Within r²SCAN + spin-orbit coupling, tetragonal CaCu<sub>9</sub>Cd<sub>2</sub> in P4/mbm (r2SCAN structure) is found to have a mean Fermi velocity of 7.28 ×10⁵ m/s.